Computed values

Within GGA-PBEsol, AuCuF6 [R-3] is found to have a volume of 14.1 Å3/atom. Within LDA, V2CGe [P63/mmc] is found to have a near-Fermi-level density of states (DOS, window half-width ≈ 0.2 eV) of 0.656 states/eV per atom. Within r²SCAN, HfTiIr4Zn2 [#123] is found to have a volume of 14.7 Å3/atom. Na2IrNi [#160] was studied in r²SCAN+rVV10, where its total magnetic moment per atom equals 0.33 μB per atom.